Simulation summary

formula	space group	case	functional	result
AlInCaGe2	P3m1, no. 156	-	HSE06	formation energy -0.3 eV/atom
MgSc2Si2	P4/mbm, no. 127	-	MACE-MPA-0 (machine-learned potential)	volume 19 Å³/atom
CuLi5O4	C2/m, no. 12	under biaxial strain of -0.5% in the (100) plane	HSE06	lattice constant a 4.620 Å; lattice constant b 9.100 Å; lattice constant c 4.567 Å; density 2.904 g/cm³; mean distance to the nearest neighbour 1.880 Å; shortest distance from O to its first shell of neighbours 1.838 Å
Mo3Ti2Ta	P4/mmm, no. 123	-	PET-MAD-S 1.6 (machine-learned potential)	lowest optical phonon at the zone centre (negative if imaginary) 71.86 cm⁻¹